Simulation summary

PbOsF7 (space group P-1) by r2SCAN+rVV10 -> mean atoms-in-molecules (AIM) charge on Pb 1.67 e, mean atoms-in-molecules (AIM) charge on Os 2.77 e, mean atoms-in-molecules (AIM) charge on F -0.63 e
MgNbCo2 (space group P4/mmm) by r2SCAN -> mean atoms-in-molecules (AIM) charge on Mg 1.55 e, mean atoms-in-molecules (AIM) charge on Nb 0.91 e, mean atoms-in-molecules (AIM) charge on Co -1.23 e
Ca2MgAu2 (space group P4/mbm) by r2SCAN -> mean atoms-in-molecules (AIM) charge on Ca 1.38 e, mean atoms-in-molecules (AIM) charge on Mg 0.97 e, mean atoms-in-molecules (AIM) charge on Au -1.87 e
C3H9NOSi (space group P2_1/c) by r2SCAN+rVV10 -> mean atoms-in-molecules (AIM) charge on N -0.73 e, mean atoms-in-molecules (AIM) charge on H -0.20 e, mean atoms-in-molecules (AIM) charge on Si 2.91 e, mean atoms-in-molecules (AIM) charge on C 0.21 e, mean atoms-in-molecules (AIM) charge on O -1.04 e
Y2Cd3Pb3 (space group Pmmm) by r2SCAN -> mean atoms-in-molecules (AIM) charge on Y 1.53 e, mean atoms-in-molecules (AIM) charge on Cd -0.32 e, mean atoms-in-molecules (AIM) charge on Pb -0.71 e
Pd4Ag3Au (space group I4/mmm) by r2SCAN -> mean atoms-in-molecules (AIM) charge on Pd -0.08 e, mean atoms-in-molecules (AIM) charge on Ag 0.17 e, mean atoms-in-molecules (AIM) charge on Au -0.19 e
C6H16FeN2O6P2 (space group P-1) by r2SCAN+rVV10 -> mean atoms-in-molecules (AIM) charge on N -0.09 e, mean atoms-in-molecules (AIM) charge on H 0.21 e, mean atoms-in-molecules (AIM) charge on Fe 0.74 e, mean atoms-in-molecules (AIM) charge on C -0.24 e, mean atoms-in-molecules (AIM) charge on P 1.65 e, mean atoms-in-molecules (AIM) charge on O -0.97 e
La2Rh4Ga3Sn (space group P-4m2) by r2SCAN -> mean atoms-in-molecules (AIM) charge on La 1.62 e, mean atoms-in-molecules (AIM) charge on Rh -1.02 e, mean atoms-in-molecules (AIM) charge on Ga 0.19 e, mean atoms-in-molecules (AIM) charge on Sn 0.27 e
LaCu2InSi (space group P4/nmm) by r2SCAN -> mean atoms-in-molecules (AIM) charge on La 1.53 e, mean atoms-in-molecules (AIM) charge on Cu -0.45 e, mean atoms-in-molecules (AIM) charge on In -0.11 e, mean atoms-in-molecules (AIM) charge on Si -0.51 e
C24H32CdN4O14S2 (space group P-1) by r2SCAN+rVV10 -> mean atoms-in-molecules (AIM) charge on N -1.33 e, mean atoms-in-molecules (AIM) charge on H 0.35 e, mean atoms-in-molecules (AIM) charge on Cd 1.40 e, mean atoms-in-molecules (AIM) charge on C 0.19 e, mean atoms-in-molecules (AIM) charge on O -1.33 e, mean atoms-in-molecules (AIM) charge on S 3.38 e
C12H12MnN10O2 (space group P2_1/c) by r2SCAN+rVV10 -> mean atoms-in-molecules (AIM) charge on Mn 1.54 e, mean atoms-in-molecules (AIM) charge on C 0.34 e, mean atoms-in-molecules (AIM) charge on O -1.30 e, mean atoms-in-molecules (AIM) charge on N -0.64 e, mean atoms-in-molecules (AIM) charge on H 0.28 e
AgMo6Se8 (space group R-3) by r2SCAN -> mean atoms-in-molecules (AIM) charge on Ag 0.45 e, mean atoms-in-molecules (AIM) charge on Mo 0.86 e, mean atoms-in-molecules (AIM) charge on Se -0.70 e
V4O3F9 (space group P1) by r2SCAN+U -> mean atoms-in-molecules (AIM) charge on V 2.26 e, mean atoms-in-molecules (AIM) charge on O -0.88 e, mean atoms-in-molecules (AIM) charge on F -0.71 e
PdAuSb4 (space group P2_1/c) by r2SCAN -> mean atoms-in-molecules (AIM) charge on Pd -0.52 e, mean atoms-in-molecules (AIM) charge on Au -0.69 e, mean atoms-in-molecules (AIM) charge on Sb 0.30 e
Ca6Ge2N (space group Fm-3m) by r2SCAN -> mean atoms-in-molecules (AIM) charge on Ca 1.27 e, mean atoms-in-molecules (AIM) charge on Ge -2.56 e, mean atoms-in-molecules (AIM) charge on N -2.00 e
Re6P13 (space group R-3) by r2SCAN -> mean atoms-in-molecules (AIM) charge on Re 0.58 e, mean atoms-in-molecules (AIM) charge on P -0.27 e
Sc6Si2Bi (space group Immm) by r2SCAN -> mean atoms-in-molecules (AIM) charge on Sc 1.06 e, mean atoms-in-molecules (AIM) charge on Si -2.14 e, mean atoms-in-molecules (AIM) charge on Bi -2.11 e
Ca2PtAl3 (space group R-3m) by r2SCAN -> mean atoms-in-molecules (AIM) charge on Ca 1.30 e, mean atoms-in-molecules (AIM) charge on Pt -2.76 e, mean atoms-in-molecules (AIM) charge on Al 0.05 e
Tl2MnSb2S6 (space group C2/m) by r2SCAN+rVV10 -> mean atoms-in-molecules (AIM) charge on Tl 0.62 e, mean atoms-in-molecules (AIM) charge on Mn 1.31 e, mean atoms-in-molecules (AIM) charge on Sb 1.38 e, mean atoms-in-molecules (AIM) charge on S -0.89 e
ZnN2H4Te (space group P2_1) by r2SCAN+rVV10 -> mean atoms-in-molecules (AIM) charge on Zn 0.72 e, mean atoms-in-molecules (AIM) charge on N -0.79 e, mean atoms-in-molecules (AIM) charge on H 0.40 e, mean atoms-in-molecules (AIM) charge on Te -0.74 e
Ca2Pd7In12 (space group P-6) by r2SCAN -> mean atoms-in-molecules (AIM) charge on Ca 1.45 e, mean atoms-in-molecules (AIM) charge on Pd -0.91 e, mean atoms-in-molecules (AIM) charge on In 0.29 e
Pd6SnTeS (space group I4mm) by r2SCAN -> mean atoms-in-molecules (AIM) charge on Pd -0.11 e, mean atoms-in-molecules (AIM) charge on Sn 0.89 e, mean atoms-in-molecules (AIM) charge on Te 0.22 e, mean atoms-in-molecules (AIM) charge on S -0.43 e
Co2FeF8 (space group Fmm2) by r2SCAN+U -> mean atoms-in-molecules (AIM) charge on Co 1.81 e, mean atoms-in-molecules (AIM) charge on Fe 2.16 e, mean atoms-in-molecules (AIM) charge on F -0.72 e
Sr2MnGe2OS6 (space group P-42_1m) by r2SCAN -> mean atoms-in-molecules (AIM) charge on Sr 1.60 e, mean atoms-in-molecules (AIM) charge on Mn 1.26 e, mean atoms-in-molecules (AIM) charge on Ge 1.66 e, mean atoms-in-molecules (AIM) charge on O -1.33 e, mean atoms-in-molecules (AIM) charge on S -1.07 e